Computed values

Calculations on Mo(110)/bcc-Ta(110) (coincidence interface, interfacial solute: Ge) (A = 0.63 nm² per solute, coincidence lattice of 9:8 surface meshes, azimuthal rotation 19.5°, Ta strained by 1.1% and 1.1%) with PBEsol (remark: the same calculation in r2SCAN missed its lab check; an idealized interface, with no sites tried inside the Ta; an atom of the conductor has entered the other material) yield a Rice-Wang change in work of separation per solute atom, solute on the Mo fracture surface (negative if embrittling) of -1.53 eV.
With LC-ωPBE-D3(BJ)/SMD//B3LYP-D4, we obtain for the aqueous cleavage of the Si-Si bond of SiH2-SiH2 in the ring SiH2(SiH2)5 (a cluster model of amorphous silicon) by HF (3 further explicit waters, etchant at 1 mol/L, associative path) (remark: this method missed its lab check; the change with temperature is unreliable) a base-10 logarithm of the per-bond Eyring rate in s⁻¹ at 80 °C and an etchant concentration of 1 mol L⁻¹ of -5.4.
Calculations on boron replacing silicon neighboring gallium replacing silicon in 4H-SiC (4H polytype, charge -1, spin 1/2, on the hexagonal site of Si and the hexagonal site of Si, about C1 symmetry, nucleus: Si with 4 C at 1.89 to 1.90 Å, 1.89 Å from the atom with the most spin) with r2SCAN on HSE06 geometries yield an integrated spin magnetization in the atom's Voronoi volume of 0.005 electrons.
With r2SCAN-D4/SMD//B3LYP-D4, we obtain for Ge-Si bond oxidation of the SiGe model cluster GeH₃-SiH₃ by aqueous peroxyacetic acid/HF (3 extra explicit H2O, preassociated etchant at 1 mol/L, concerted oxidation) (remark: this method missed its lab check; the change with temperature is unreliable; ωB97M-V's barriers for Ge and SiGe are far above those from measured etch rates) a log10 of the Eyring rate constant per bond (s⁻¹) at 80 °C and 1 M preassociated etchant of 0.4.
With RPBE//r2SCAN+rVV10, we obtain for the reaction Cr* + ZrCl4(g) → [1 Zr in Cr's place, with 1 Cl adsorbed]* + CrCl3(g) at a top Cr atom (originally bonded to 5 O) on clean Cr₂O₃(011̄2) slab (periodic surface cell, 1.32 nm² in area) (remark: not checked against measurements) a calculated reaction energy of the conversion reaction of 0.00 eV.
With HSE06 + transition-state theory with r2SCAN prefactors, we obtain for an O vacancy in amorphous In-Ga-Zn oxide (In:Ga:Zn = 1:1:2) (162-atom sample no. 7) (remark: a learned potential made the glass; not checked against measurements; corrected for the glass's own relaxation) a log10 of the diffusion pre-exponential factor D0 in cm²/s, charge state +2, 100 to 400 °C of -1.3.
With harmonic transition-state theory on optB88-vdW//rev-vdW-DF2, we obtain for *SiH₂CH₂CHCH₂ decomposition to *CH₂CHCH₂ + *SiH₂ over the Ni/Si-terminated (010) facet of NiSi (lattice constants b < a < c) (remark: the same calculation in rev-vdW-DF2 missed its lab check on barriers) a log10 k_fwd (s⁻¹) at 200 °C of 2.9, a log10 k_fwd (s⁻¹) at 300 °C of 4.7, a log10 k_fwd (s⁻¹) at 400 °C of 6.0 and a log10 of the reverse rate constant in s⁻¹ at 300 °C, per site at unit coverages of 4.3.
With r2SCAN+rVV10, we obtain for a bilayer of H-WSTe (S-W-Te from the bottom) in AbA BcB stacking (sites lettered from the bottom, anions in capitals) (remark: not checked against measurements; rough, as the gap is nearly or fully closed) a VBM at Γ relative to the vacuum level above of -3.200 eV, a layer-resolved VBM weight (layer 1, numbered bottom to top) of 97 %, a layer-resolved VBM weight (layer 2, numbered bottom to top) of 3 %, a conduction band edge at K with respect to the vacuum level above the slab of -3.120 eV, a fraction of the CBM state localized on layer 1 from the bottom of 0.00 % and a fraction of the CBM state localized on layer 2 from the bottom of 100 %.
With r2SCAN ΔSCF on r2SCAN+rVV10 geometries, we obtain for an I atom (bonded to Si; accepting an H bond from O) of intact adsorbed SiH2I2 on hydroxyl-terminated wurtzite ZnO(0001) with bridging OH at a surface density of 5.6 nm⁻² (adsorption density 0.92 nm⁻²) (remark: not checked against measurements; the slab has an unscreened polarization field; at best metastable, as a reacted form is lower; a bond of the surface opens) a ΔBE(I 3d5/2) vs. I bonded to Si in SiH₂I₂(g) of -4.83 eV, an initial-state component of the I 3d5/2 binding energy shift with respect to I bound to Si in gaseous SiH₂I₂ of -3.42 eV and a final-state contribution to the I 3d5/2 core-level shift relative to I bonded to Si in gas-phase SiH₂I₂ of -1.41 eV.
With r2SCAN+rVV10, we obtain for a (0001)-cut slab of B4 (wurtzite, P63mc) ZnO with 7 cationic layers and vacuum on both sides (2×2 lateral cell, 2 adsorbed OH⁻ on the positive polar face and 2 H⁺ on the negative one, 1 Be on Zn sites per 36 Å² in the first cation layer of the negative face) (remark: not checked against measurements) a mean Δ bond vector, doped vs undoped, cation layer 7 from the positive end of the polarization of 0.21 angstrom.
With r2SCAN+rVV10, we obtain for polar o-ZrO₂ with 6.25% of the cations replaced by Sn ((111) film with εxx = εyy = -2% in the film plane, one Zr₃₀Sn₂O₆₄ SQS supercell, all polar units switched together via the tetragonal phase) (remark: not checked against measurements) a ΔEsw (switching barrier) of 34.5 meV per formula unit, an E_reversed − E_initial (dopants fixed in place) of -3.2 meV per formula unit, a switched charge density along c divided by two (Ps) of 56.7 μC/cm² and an out-of-plane spontaneous polarisation of 33.8 μC/cm².
With rev-vdW-DF2, we obtain for N₂O* → NO* + N* on Rh(111) precovered with 9.9 O/nm² (slab area 1.01 × 10⁻¹⁴ cm² per cell) (remark: the barrier may be far too high, as the path may not begin at the reactant's lowest pose; the layer rearranges into a higher form than its reference, and a lower one may exist; the search may have missed a lower arrangement of the layer; the saddle is mainly another motion than the bond's breaking) a breaking N–N bond length in the transition state of 1.87 angstrom, a magnitude of the imaginary vibrational wavenumber at the saddle point, slab kept rigid of 27 1/cm, a q_Bader(ads) at the TS of -0.40 e and a ΔZPE‡ (forward) of -0.05 eV.